HSE12 run on CoAg3Cu2 [C2/m], (100) surface, 16.4 Å film finished: magnetic moment = 0.33 μB/atom
HISS run on NiSi2 (nickel disilicide), (311) thin film, roughly 15 angstroms thick finished: work function = 5.13 eV
PBEsol run on Li2UTe3 [C2/m], (010) surface, 12.7 Å film finished: electron affinity = 4.17 eV
MS-PBEl run on Y2Sc2In3N7 [R3m, #160] finished: theoretical widest gap near the Fermi level = 1.409 eV, theoretical gap between filled and empty levels = 1.409 eV
r2SCAN run on HfTaMn2 [P4/mmm, #123], (110)-oriented surface, 8.7 Å thick finished: density of states within about 0.2 eV of the Fermi level = 0.702 states/eV per atom, spin polarisation near the Fermi level = -60.18 %, largest spin moment on one atom = 2.867 μB
r2SCAN run on SrLaIn [P63/mmc, #194], (11-20)-oriented surface, 11.2 Å thick finished: work function = 3.16 eV
r²SCAN+SOC run on La3Zn8In3 [C2/m, #12], Ga_{In} defect (8-fold site), 1 out of 6 (remark: doubtful: it includes the strain energy of another functional's geometry) finished: substitution energy = 0.03 eV
r2SCAN run on Sc3RuCoAl4 [P-6] finished: density = 4.414 g/cm³, mean distance to the nearest neighbour = 2.597 Å, lattice constant a = 7.398 Å, lattice constant c = 3.197 Å, mean distance from Al to its 4 nearest neighbours = 2.676 Å